Computed values

We ran r2SCAN+rVV10 on the otherwise clean (10$\bar{1}$0) surface of β-Si$_{3}$N$_{4}$ at an adsorbed HBr coverage of 1.5 nm⁻² (surface unit cell of 1.32 nm²) (remark: a rebuilt layer, which a real surface needn't reach) and found that its Bader charge state (average net charge) of newly added H attached to 1 N is 0.45 e and its d_H-N (avg.), added H bound to 1 N is 1.017 Å. We ran r2SCAN+rVV10 on restructured clean m-ZrO$_{2}$(001) after adsorption of 11.2 HCl molecules per nm² (surface unit cell of 1.07 nm²) (remark: a rebuilt layer, which a real surface needn't reach) and found that its Bader charge state (average net charge) of newly added Cl attached to 1 Zr is -0.65 e and its d_Cl-Zr (avg.), added Cl bound to 1 Zr is 2.466 Å. When the hydroxylated MgO(111) surface (13.1 bridging OH per nm²) after adsorption of 4.4 HCl per nm² (surface unit cell of 0.92 nm²) is calculated with r2SCAN+rVV10 (remark: a rebuilt layer, which a real surface needn't reach), the Bader charge state (average net charge) of newly added H attached to 1 O is 0.63 e and the d_H-O (avg.), added H bound to 1 O is 1.014 Å. When the clean In$_{0.5}$Ga$_{0.5}$As(110) surface after uptake of 5.5 Cl atoms/nm² (surface unit cell of 1.46 nm²) is calculated with r2SCAN+rVV10 (remark: a rebuilt layer, which a real surface needn't reach; the alloy is an ordered stand-in), the mean Bader partial charge of newly added chlorine bonded to 1 gallium and 1 indium is -0.60 e, the mean chlorine–indium bond length for newly added chlorine bonded to 1 gallium and 1 indium is 2.588 Å and the mean Cl-Ga bond length for added Cl bonded to 1 Ga and 1 In is 2.332 Å. When the clean AlN(10$\bar{1}$0) surface after uptake of 8.6 F atoms/nm² (surface unit cell of 0.93 nm²) is calculated with r2SCAN+rVV10 (remark: a rebuilt layer, which a real surface needn't reach), the Bader charge state (average net charge) of newly added F attached to 1 Al is -0.88 e and the d_F-Al (avg.), added F bound to 1 Al is 1.643 Å. When HBr-covered tetragonal SrTiO$_{3}$(001), TiO$_{2}$-terminated, at 5.0 HBr per nm², starting from the bare surface (surface unit cell of 1.21 nm²) is calculated with r2SCAN+rVV10 (remark: a rebuilt layer, which a real surface needn't reach), the Bader charge state (average net charge) of newly added H attached to 1 O is 0.61 e and the d_H-O (avg.), added H bound to 1 O is 0.979 Å. We ran r2SCAN+rVV10 on the (000$\bar{1}$) face of 4H-SiC with one H on each top C atom, after adsorbing 2.0 HCl units per nm² (surface unit cell of 0.98 nm²) (remark: a rebuilt layer, which a real surface needn't reach; on the hexagonally stacked one of this polytype's two terraces) and found that its Bader charge state (average net charge) of newly added H attached to 1 C is -0.05 e and its d_H-C (avg.), added H bound to 1 C is 1.088 Å. When the initially bare GaAs(110) surface at HCl coverage of 6.7 nm⁻² (surface unit cell of 1.35 nm²) is calculated with r2SCAN+rVV10 (remark: a rebuilt layer, which a real surface needn't reach), the Bader charge state (average net charge) of newly added H attached to 1 As is -0.16 e and the d_H-As (avg.), added H bound to 1 As is 1.500 Å. When a rearranged form of α-cristobalite SiO2(101) with NH2, after adsorbing 3.7 HCl per nm² (1.63 nm² cell) is calculated with r2SCAN+rVV10 (remark: the surface is metastable, as it has a lower form), the Bader charge state (average net charge) of newly added H attached to 1 N is 0.50 e and the d_H-N (avg.), added H bound to 1 N is 1.052 Å. When HCl-adsorbed a-InGaZnO$_{4}$ (3.4 HCl/nm², initially bare surface) (surface unit cell of 1.16 nm²) is calculated with r2SCAN+rVV10 (remark: a rebuilt layer, which a real surface needn't reach; one patch of a glass that a learned potential made), the Bader charge state (average net charge) of newly added Cl attached to 1 Ga is -0.61 e and the d_Cl-Ga (avg.), added Cl bound to 1 Ga is 2.145 Å. When initially bare Si0.5Ge0.5(100), with buckled dimers (p(2×2)), after adsorbing 9.8 Cl per nm² (1.23 nm² cell) is calculated with r2SCAN+rVV10 (remark: a rebuilt layer, which a real surface needn't reach; one random arrangement of the alloy), the Bader charge state (average net charge) of newly added Cl attached to 1 Si is -0.76 e and the d_Cl-Si (avg.), added Cl bound to 1 Si is 2.057 Å. We ran r2SCAN+rVV10 on initially bare Mo(211), after adsorbing 12.4 Br per nm² (0.97 nm² cell) (remark: a rebuilt layer, which a real surface needn't reach; r2SCAN+rVV10's magnetism here may be an artefact) and found that its Bader charge state (average net charge) of newly added Br attached to 2 Mo is -0.46 e and its d_Br-Mo (avg.), added Br bound to 2 Mo is 2.588 Å.